DFT results

With r2SCAN+rVV10, we obtain for AuGeNbO₅ (space group P2₁/c) a magnetization M of 0.00 μ_B/atom.

With r²SCAN, we obtain for BaO₅Sn₂ (space group C2/m) a mean atomic volume of 14.8 Å^3/atom.

With r²SCAN, we obtain for AuBiCdPt₃Th₄ (space group Pm) an enthalpy of formation of -1.04 eV/atom.

With r²SCAN, we obtain for Ti2NbCdC2 (space group P63/mmc) an enthalpy of formation of -0.71 eV/atom.

With HSE, we obtain for cubic Rb₂Te a theoretical Eg^dir of 2.93 eV.

With r2SCAN+rVV10, we obtain for CuGe2Sb2 (space group I41/amd) a theoretical E_gap of 0.00 eV.

Calculations on Mo₇Si₃ (space group Pmc2₁) with r²SCAN yield a mean atomic volume of 14.5 Å^3/atom.

Calculations on Fe₃O₄ (space group I4₁/amd) with r2SCAN+U yield a crystal density of 5.02 g/cm³ and an E_compound − E_competing phases of 15 meV per atom. When Fe3O4 (spinel, Fd-3m) is measured, the density is 5.24 g/cm³ (X-ray density).